Calculations on the recoil ejection of HfF5 from the surface of rearranged form of fluorinated monoclinic HfO2(-111), with F, then modified (O replaced by 2 F: 1.5 per nm²) (kick along the outward normal to the group HfF5 as a whole with ligands that it shared with its neighbours, which has 2 Hf-O, 1 Hf-F and 5 F-Hf bonds to the surface and whose Hf lies 3.77 Å below the highest atom, 1.31 nm² cell at 0 K, one trajectory after a recoil of 13.84 eV, the departing fragment being the kicked atoms with any ligands that hung on them, less any that have broken away) with r2SCAN molecular dynamics (remark: may be off, as the trajectory didn't conserve energy well) yield a surface-ward force on the departing fragment at 16.65 fs of 5.89 eV/Å, a surface-ward force on the departing fragment at 36.7 fs of 6.16 eV/Å, a surface-ward force on the departing fragment at 59.79 fs of 5.55 eV/Å, a surface-ward force on the departing fragment at 86.22 fs of 1.01 eV/Å, a surface-ward force on the departing fragment at 116.65 fs of 1.16 eV/Å and a surface-ward force on the departing fragment at 142.63 fs of 1.83 eV/Å.